DFT results

Hf solute at a Σ17 [001](410) symmetric tilt GB in fcc Cu (one solute atom per 0.79 nm²) was studied in RPBE (remark: the same calculation in r2SCAN missed its lab check), where its E_seg,min (from a bulk Cu substitutional site, negative if bound) equals -1.27 eV.

hafnium at the coincidence-lattice interface of copper (111) with the nitrogen-terminated (0001) face of WC-type TaN (substituting on the most compressed Cu site, one solute atom per 0.66 nm², matched at 4:3 surface cells, rotated by 30°, TaN strained by -0.6% and -0.6%) was studied in r²SCAN (remark: not checked against measurements; an idealized interface, with no sites tried inside the TaN; may depend strongly on the coverage; the two sides sheared, so it depends on the coverage), where its segregation energy ΔE_seg from a bulk Cu substitutional site (negative if bound) equals -0.12 eV.

zirconium at the coherent interface between copper (111) and bilayer hexagonal BN (substituting on the most compressed Cu site, one solute atom per 0.66 nm², matched at 1:1 surface cells, rotated by 0°, BN strained by 0.7% and 0.7%) was studied in r²SCAN+rVV10 (remark: not checked against measurements; an idealized interface, with no sites tried inside the BN), where its segregation energy ΔE_seg from a bulk Cu substitutional site (negative if bound) equals -0.15 eV.

Zn-segregated Cu(001)/TiN(001) coincidence interface (substituting on the most compressed Cu site, one solute atom per 0.83 nm², matched at 13:9 surface cells, rotated by 33.7°, TiN strained by 1.5% and 1.5%) was studied in r²SCAN (remark: not checked against measurements; an idealized interface, with no sites tried inside the TiN), where its segregation energy ΔE_seg from a bulk Cu substitutional site (negative if bound) equals -0.09 eV.